{"formula": "ordered LuIn₀.₅Ga₀.₅O₃", "sg": "P6̄m2, no. 187", "xc": "GGA-PBE", "remark": "doubtful", "density [g/cm³]": 8.080}
{"formula": "SrSc₂NbO₆", "sg": "R32, no. 155", "xc": "GGA-PBEsol", "heat of formation [eV per atom]": -2.96}
{"formula": "CrFeCo₆Si₈", "sg": "R3, no. 146", "xc": "GGA-PBEsol", "average volume per atom [A^3/atom]": 10.8}
{"formula": "W₆ZnSiS₆", "sg": "P6̄, no. 174", "xc": "PET-OMAD-S (machine-learned potential)", "lowest zone-centre optic mode frequency (negative when imaginary) [cm^-1]": 55.97}
{"formula": "SrMnSbF", "sg": "P4/nmm, no. 129", "case": "+1.5% biaxial (001) strain at constant perpendicular cell length", "xc": "GGA-PBEsol", "net magnetization [Bohr magnetons per atom]": 0.00}
{"formula": "HfSnSe₄", "sg": "P3̄m1, no. 164", "xc": "PBE+D3(BJ)", "cell parameter a [angstrom]": 3.773, "lattice parameter c [angstrom]": 12.18, "density [g/cm³]": 6.780, "nearest-neighbor distance averaged over all atoms [angstrom]": 2.695, "minimum first-shell distance around Sn [angstrom]": 2.711, "maximum first-shell Sn–neighbour separation r_max [angstrom]": 2.711}
{"formula": "La₂NiMnS₆", "sg": "Fm3̄m, no. 225", "case": "under 7.5 GPa", "xc": "GGA-PBEsol", "average volume per atom [A^3/atom]": 17.3}
{"formula": "Pd", "case": "under 5 GPa", "xc": "revPBE", "DOS near E_F (about ±0.2 eV) [states/eV per atom]": 2.058, "Fermi velocity averaged over the Fermi surface [10⁵ m/s]": 3.012}
{"formula": "La₂FeAlO₆", "sg": "R3̄, no. 148", "xc": "CHGNet 0.3.0 (machine-learned potential)", "remark": "not the ground state", "average volume per atom [A^3/atom]": 11.8}
{"formula": "ordered Sn₀.₅Ge₀.₅S₀.₅Se₀.₅", "sg": "P2₁/m, no. 11", "case": "(001)-plane biaxial strain: -1.5%", "xc": "rev-vdW-DF2", "average volume per atom [A^3/atom]": 23.5}
{"formula": "Fe5Co3Ni2", "sg": "Cmmm", "xc": "revPBE", "net magnetization [Bohr magnetons per atom]": 2.05}
{"formula": "Fe₂AsCl", "case": "atomically thin sheet", "xc": "HSE", "remark": "doubtful: this k-mesh is coarse for a metal", "work function φ [eV]": 5.17}